InGaZnO4 in the amorphous phase, Ga atom (bonded to 4 O; 2.88 Å from the defect) at interstitial H (charge +1; as a hydroxyl; nearest metals In at 2.3 Å, Ga at 2.4 Å, In at 2.5 Å, Ga at 2.6 Å and Ga at 2.9 Å)
functional: DFT (r2SCAN)
remark: such values missed their lab check; a learned potential made the glass
quadrupole coupling C_Q of ⁷¹Ga: -13.1 MHz
field-gradient asymmetry η: 0.72